According to DFT (PBEsol), the (110) B2 ScZn surface (14.0 Å thick film) has an electronic density of states near the Fermi level (within about 0.2 eV) of 1.113 states/eV per atom. According to HSE06 hybrid DFT, PdCu₄In (F4̄3m) has an electronic density of states near the Fermi level (within about 0.4 eV) of 0.250 states/eV per atom. According to DFT-LDA, a neutral missing Pd atom (site 5 of 5) in ZrTiPd₁₄ (P4/mmm) (32 atoms per supercell) has an electronic density of states near the Fermi level (within about 0.4 eV) of 0.953 states/eV per atom. At the PET-MAD-S 1.6 (machine-learned potential) level, Pb2SSe (Fmmm) (remark: without LO-TO splitting) shows a highest-frequency Γ mode without LO–TO splitting of 190 1/cm. At the r2SCAN+D3(BJ)-ATM level, a sheet of W4MoS6Te4 (Cm) (2 layers) (remark: doubtful) shows an ionization energy of 4.38 eV. At the MACE-MPA-0+D3(BJ) (machine-learned potential) level, neutral P on the As site (next to 4 In) in In₇GaP₄As₄ (Pmm2) (32-atom supercell, elemental reference states) shows an E_form of -0.02 eV. According to DFT (PBEsol), Cu at the Ir position (site 1 of 2) in NbWIr₃Co₃ (Amm2) (1-in-12 replacement) has an electronic density of states near the Fermi level (within about 0.4 eV) of 0.706 states/eV per atom, a degree of spin polarisation around EF of -3.89 %, a total spin magnetic moment of the cell of 3.71 Bohr magnetons and a max. atomic spin moment ms of 0.809 Bohr magnetons. According to r2SCAN meta-GGA, LaYGeSe (R3m) has an a-axis length of 4.265 Å and a c-axis length of 21.02 Å.